Compound & Symmetry & System & Functional & Remark & Result \\
\hline
non-crystalline In–Ga–Zn oxide with [In]:[Ga]:[Zn] = 1:2:1 & - & O atom (bonded to 1 In, 1 Ga and 1 Zn at 1.85 to 2.21 Å), quenched structure 7, no defects & HSE06 on r²SCAN geometries & such values missed their lab check; a learned potential made the glass & electric quadrupole coupling constant C_Q of the O-17 nucleus 5.38 MHz \\
β-Ga$_{2}$O$_{3}$ & - & pair made of a substitutional Be impurity at the Ga site and a substitutional Li impurity at the Ga site, global-minimum configuration found for each charge state & DD-r²SCAN & the supercell may bias an open shell's anisotropy; not checked against measurements & dΔE_f/dε for (001) in-plane biaxial strain (positive in tension), q = -2, ε$_{F}$ = 0 at the VBM -8 meV/%; dE^f/dε under [100] uniaxial tension, charge state -2, E$_{F}$ = E$_{V}$ -17 meV/% \\
Ni2Al3 & P-3m1 & dissolved Re, rich limits set by the pure elements or spontaneous vacancies, ignoring other compounds & optB86b-vdW on r²SCAN geometries & the same calculation in r2SCAN missed its lab check & activation energy for Ni-vacancy-mediated diffusion at equilibrium under Ni-rich conditions, referenced to the most stable site 4.91 eV; equilibrium activation energy for diffusion by the Ni vacancy mechanism, relative to its most stable site (Al-rich limit) 2.62 eV \\
Nb$_{2}$N & #162 & interstitial C atom, competing low-energy geometry, C_N plus the kicked-out N in an off-lattice position, C coordination: 6 Nb + 1 N, d(C–nearest ideal N site) = 0.14 Å & r2SCAN meta-GGA & - & smallest ħω of the three localized C modes in a rigid host lattice 76 meV; C vibrational energy ħω (middle of three modes, frozen host lattice) 76 meV; highest C vibrational frequency ħω in the rigid-lattice approximation 81 meV \\
oxidation by aqueous H$_{2}$O$_{2}$ of the Si–Si bond in silicon modeled as a SiF$_{3}$–SiH$_{2}$F cluster & - & 3 additional explicit water molecules, 1 M etchant, stepwise oxidation & DLPNO-CCSD(T)/CBS//B3LYP-D4 plus ωB97M-V/SMD solvation & this method missed its lab check & Gibbs energy of activation at 25 °C taken as the largest increase from the reactants or any preceding minimum 44.1 kJ mol⁻¹; log10 of the pseudo-first-order Eyring rate constant per bond in s⁻¹ at 25 °C and 1 mol/L etchant 5.1 \\
reaction Mo((CH3)3CN)2(N(CH3)2)2* → Mo((CH3)3CN)2(CH3NCH2)(N(CH3)2)* + H* on Mo(321) precovered with 3.0 N(CH3)2 per nm² & - & supercell area of 1.67 nm² & RPBE//rev-vdW-DF2 & it binds differently on the clean surface; the clean surface's value is doubtful; further bonds break past the saddle & ΔΔE_TS (covered − clean, each vs. gas phase) 7.35 eV \\
a bilayer of H-MoSTe (Te-Mo-S from the bottom) on MoSe2 in AbA CaC stacking & - & sites lettered from the bottom, anions in capitals, strained to a common lattice & optB86b-vdW & not checked against measurements & E$_{VBM}$ − E$_{vac}$ (top side) -6.118 eV; conduction band edge E$_{c}$ relative to the vacuum level on the upper side -5.334 eV \\
SiH$_{3}$N(CH$_{3}$)$_{2}$* dissociating to N(CH$_{3}$)$_{2}$* + SiH$_{3}$* on Co/Si-terminated CoSi(100) carrying 0.6 preadsorbed iPr-dad per square nanometre & - & 1.56 nm² cell, iPr-dad: 1,4-diisopropyl-1,4-diazabutadiene & harmonic transition-state theory on optB88-vdW//rev-vdW-DF2 & the same calculation in rev-vdW-DF2 missed its lab check on clean surfaces' barriers; only an estimate, as no saddle converged; may be too fast, as any rise to the separated fragments isn't counted & log10 of the reactive sticking coefficient at 300 °C, neglecting site blocking by the layer 0.0 \\